First-principles data

At the r2SCAN+rVV10 level, a neutral Ag vacancy in Ag3AsS4 (space group Pmn21) (Ag-rich) shows a formation enthalpy of 0.8 eV.
According to r2SCAN, a neutral vacant N site in InNSc2 (space group P6_3/mmc) (in the nitrogen-rich limit) has a formation enthalpy of 5.1 eV.
According to r2SCAN, a neutral Al vacancy in K2NaAlAs2 (space group Ibam) (Al-rich) has a formation enthalpy of 4.0 eV.
At the r2SCAN level, a neutral S vacancy in Rb2MoS4 (space group Pnma) (S-rich) shows a formation enthalpy of 2.7 eV.
According to r2SCAN, a neutral vacant Se site in Se3SnTm4 (space group I4/mmm) (in the selenium-rich limit) has a formation enthalpy of 4.6 eV.
At the r2SCAN level, a neutral vacant O site in orthorhombic CaO3V (space group Pnma) (in the oxygen-rich limit) shows a formation enthalpy of 4.3 eV.
According to r2SCAN+D4, a neutral vacant Ge site in Ge5Te6 (space group R-3m) (in the germanium-rich limit) has a formation enthalpy of 0.5 eV.
According to r2SCAN+rVV10, a neutral vacant Cu site in sulvanite Cu3NbTe4 (space group P-43m) (in the copper-rich limit) has a formation enthalpy of 1.0 eV.